Calculated properties

With PBE+D3(BJ), we obtain for a two-dimensional crystal of monoclinic Hf3S4Se2 (Cm) (2 layers) a hole effective mass (harmonic mean over directions) of 0.218 mₑ. Calculations on CoNi2Si6 (P-3m1) with DFT (PBEsol) yield an a-axis lattice constant of 3.783 Å and a unit cell dimension c of 9.240 Å. With DFT (PBEsol), we obtain for a (010)-oriented surface of orthorhombic TaWO4 (Cmmm) (7.0 Å film) an E_surf of 1.31 J m-2. With optB88-vdW, we obtain for a (100)-oriented surface of orthorhombic GeSc2Se2Te2 (Imm2) (8.4 Å film) an E_vac − E_VBM of 4.73 eV. With DFT (PBEsol), we obtain for a (010)-oriented surface of monoclinic BeZnSTe (Cm) (9.7 Å film) an electron affinity of 3.70 eV. With DFT (PBE), we obtain for a neutral cerium-site vacancy (V_{Ce}) in tetragonal CeCo2Si2 (I4/mmm) (25-atom cell) a density of states within about 0.4 eV of the Fermi energy of 1.092 states/eV per atom. Calculations on monoclinic Ga3Al3Sb3Bi2As (Cm) with DFT-LDA (remark: doubtful: it includes the strain energy of another functional's geometry) yield an energy relative to the composition-weighted average of GaAlSbBi and GaAlSbAs in their R3m forms of -2.679 meV per atom. Calculations on a (100)-oriented surface of orthorhombic ordered W0.5Mo0.5N (Imm2) (5.7 Å film) with DFT (PBEsol) yield an E_vac − EF of 4.50 eV. Calculations on a two-dimensional crystal of SnS with DFT (PBEsol) yield an a-axis lattice constant of 4.033 Å, a unit-cell edge length b of 4.112 Å, a mean NN distance of 2.558 Å, a distance between the outermost atomic planes of 2.844 Å and a mean separation ⟨d⟩ between sulfur and its 3 closest neighbors of 2.690 Å. With DFT (PBE), we obtain for a (100)-oriented surface of tetragonal Ga3As2Bi (I-4m2) (4.2 Å film) an electron affinity of 3.82 eV. With DFT (PBEsol), we obtain for substitutional gallium on the indium site (Ga_{In}) in rhombohedral InF3 (R-3c) (1 in 8) (remark: doubtful: it includes the strain energy of another functional's geometry) a substitution energy of -0.45 eV. Calculations on substitutional phosphorus on the arsenic site (P_{As}) in tetragonal ordered Cu2Sb0.5As0.5 (P4mm) (under +2.25% of biaxial strain in the (001) plane, 1 in 4) with DFT (PBE) yield a substitution energy of 0.16 eV.